Task: estimate the r2SCAN meta-GGA result for Ba3Lu2O6 (space group I4/mmm, tetragonal).
Answer: ε_∞ (r2SCAN) 3.92